[r2SCAN+rVV10] (100) facet of HfF4, ligand transfer F* + SiCl2(CH3)2 → Cl* + SiFCl(CH3)2, which hands Cl to a top Hf atom (originally bonded to 6 F), in-plane supercell area: 1.52 nm2: Cl-Hf distance at the transition state (a bond that the reaction forms) = 2.51 Å, Si-F distance at the transition state (a bond that the reaction forms) = 2.09 Å, Si-Cl distance at the transition state (a bond that the reaction breaks) = 2.47 Å, F-Hf distance at the transition state (a bond that the reaction breaks) = 2.01 Å, lower bound on the transition state's imaginary frequency = 161 cm-1
[r2SCAN+rVV10] non-crystalline HfO2 with 6.7 F atoms per square nanometre, ligand transfer F* + SnCl4 → Cl* + SnFCl3, which hands Cl to a top Hf atom (originally bonded to 5 F and 1 O), in-plane supercell area: 1.19 nm2 (remark: one patch of a glass that a learned potential made; the surface is metastable, as it has a lower form): Cl-Hf distance at the transition state (a bond that the reaction forms) = 2.48 Å, Sn-F distance at the transition state (a bond that the reaction forms) = 1.99 Å, Sn-Cl distance at the transition state (a bond that the reaction breaks) = 3.06 Å, F-Hf distance at the transition state (a bond that the reaction breaks) = 2.28 Å, lower bound on the transition state's imaginary frequency = 68 cm-1